We ran r²SCAN+rVV10 on the reaction Mn(PF3)* + 2 Cl* → Mn vacancy + MnCl2(PF3)(g) at a top Mn atom (originally bonded to 5 Cl) on MnCl2(10-14) (1.58 nm² cell) (remark: not checked against measurements) and found that its desorption energy of the etch product is 2.92 eV.

When the reaction Ga(PMe3)2* + 3 F* → Ga vacancy + GaF3(PMe3)2(g) at a top Ga atom (originally bonded to 5 F) on amorphous GaF3 (1.39 nm² cell) is calculated with rev-vdW-DF2//r²SCAN+rVV10 (remark: not checked against measurements; one site of one small amorphous model), the desorption energy of the etch product is 3.53 eV.

When the reaction Al(CH3COO)* + 2 F* → Al vacancy + AlF2(CH3COO)(g) at a top Al atom (originally bonded to 5 F) on α-AlF3(01-12) at its fivefold site (1.92 nm² cell) is calculated with HSE06-D3(BJ)//r²SCAN+rVV10 (remark: not checked against measurements), the desorption energy of the etch product is 5.95 eV.

We ran rev-vdW-DF2//r²SCAN+rVV10 on the reaction Sc(NMe2)3* → Sc vacancy + Sc(NMe2)3(g) at a top Sc atom (originally bonded to 5 F) on fivefold site of ScF3(100) (A = 1.62 nm² per surface cell) (remark: not checked against measurements; a state may be metastable; includes a rearrangement of the surface; the vacancy's form may be peculiar to r2SCAN+rVV10) and found that its desorption energy of the etch product is 4.76 eV.

We ran rev-vdW-DF2//r²SCAN+rVV10 on the reaction FeCl2(py)* → FeCl2(py)(g) (py = pyridine) at the added Fe atom (originally bonded to 4 Fe) on Fe(110) with an adatom (1.44 nm² cell) (remark: not checked against measurements; a state may be metastable) and found that its desorption energy of the etch product is 5.06 eV.

We ran HSE06-D3(BJ)//r²SCAN+rVV10 on the reaction La(CH3COO)3* + 3 H* (on O) → La vacancy holding 3 H + La(CH3COO)3(g) at a top La atom (originally bonded to 6 O) on clean (0001) face of hexagonal-phase La2O3 (A = 1.20 nm² per surface cell) (remark: not checked against measurements; a state may be metastable) and found that its desorption energy of the etch product is 5.17 eV.

When the reaction Hf(OiPr)2* + 2 Cl* → Hf vacancy + HfCl2(OiPr)2(g) at a top Hf atom (originally bonded to 4 O and 3 Cl) on chlorinated (-111) facet of m-HfO2 carrying 9.2 Cl per square nanometre (A = 1.31 nm² per surface cell) is calculated with RPBE//r²SCAN+rVV10 (remark: not checked against measurements; includes the strain of a crowded layer; may include a rearrangement of the surface), the desorption energy of the etch product is -0.37 eV.

We ran rev-vdW-DF2//r²SCAN+rVV10 on the reaction Zr(acac)4* → Zr vacancy + Zr(acac)4(g) at a top Zr atom (originally bonded to 6 F; already out on the surface, 6.4 Å from its lattice site) on fluorinated monoclinic ZrO2(-111), with 18.0 F per nm² (in a rebuilt form of the surface, 1.33 nm² cell) (remark: not checked against measurements; a state may be metastable; crowded by its periodic images; the surface has many rebuilt forms, and lower ones may exist; the surface is metastable, as it has a lower form) and found that its desorption energy of the etch product is 2.92 eV.

We ran ωB97M-V//r²SCAN+rVV10 on the reaction Ag(OCH3)* → Ag vacancy + Ag(OCH3)(g) at a top Ag atom (originally bonded to 4 Cl) on AgCl surface with (100) orientation (A = 1.81 nm² per surface cell) (remark: not checked against measurements; the whole slab distorted, so it may not be the real surface) and found that its desorption energy of the etch product is 3.22 eV.

We ran r²SCAN+rVV10 on the reaction Y(HCOO)3* → Y vacancy + Y(HCOO)3(g) at a top Y atom (originally bonded to 3 O and 3 F) on fluorinated bixbyite Y2O3(111), F areal density 3.1 × 10¹⁴ cm⁻² (A = 1.94 nm² per surface cell) (remark: not checked against measurements; a state may be metastable) and found that its desorption energy of the etch product is 7.64 eV.

We ran HSE06-D3(BJ)//r²SCAN+rVV10 on the reaction Pb(NH3)2* + 2 F* → Pb vacancy + PbF2(NH3)2(g) at a top Pb atom (originally bonded to 7 F) on β-PbF2(111) (1.35 nm² cell) (remark: not checked against measurements; a state may be metastable; the vacancy's form may be peculiar to r2SCAN+rVV10) and found that its desorption energy of the etch product is 2.59 eV.

When the reaction Hf(C2H5)2* + 2 F* → Hf vacancy + HfF2(C2H5)2(g) at a top Hf atom (originally bonded to 6 F) on amorphous HfOF2 (1.39 nm² cell) is calculated with rev-vdW-DF2//r²SCAN+rVV10 (remark: not checked against measurements; one site of one small amorphous model), the desorption energy of the etch product is 2.31 eV.